Calculated properties

| Compound | Symmetry | Functional | Result |
|---|---|---|---|
| AlGaInN4Sc | Pm | DFT (r2SCAN) | average distance from Al to its 4 nearest neighbors 1.947 angstrom; average distance from In to its 4 nearest neighbors 2.119 angstrom |
| Rb2Hg4ScAlTe8 | P222 | hybrid DFT (HSE06) | average distance from Al to its 4 nearest neighbors 2.642 angstrom |
| Al3In2P3Sb2 | Imm2 | DFT (r2SCAN) | average distance from Al to its 4 nearest neighbors 2.520 angstrom |
| AlO3V | C2/m | DFT (r2SCAN) | average distance from Al to its 4 nearest neighbors 1.881 angstrom; average distance from V to its 4 nearest neighbors 1.946 angstrom |
| Al5GaSi6P6 | Cm | hybrid DFT (HSE06) | average distance from Al to its 4 nearest neighbors 2.380 angstrom; average distance from Ga to its 4 nearest neighbors 2.397 angstrom |
| Al2As4Sr3 | C2/c | hybrid DFT (HSE06) | average distance from Al to its 4 nearest neighbors 2.494 angstrom |